{"formula": "AlN", "sg": "P63mc, no. 186", "case": "periodically ordered alloy containing 1 Sb_N per 8 N lattice sites, wurtzite structure, neutral Al8N7Sb cell of symmetry P3m1, in tension along [0001], other stresses relaxed", "xc": "r²SCAN", "relative change in volume ΔV/V0 under 1% tensile strain [%]": 0.6, "relative change in volume ΔV/V0 under 2.5% tensile strain [%]": 1.6, "relative change in volume ΔV/V0 under 5% tensile strain [%]": 3.3, "relative change in volume ΔV/V0 under 7.5% tensile strain [%]": 5.0, "relative change in volume ΔV/V0 under 8.8% tensile strain [%]": 5.8, "relative change in volume ΔV/V0 under 9.4% tensile strain [%]": 6.3}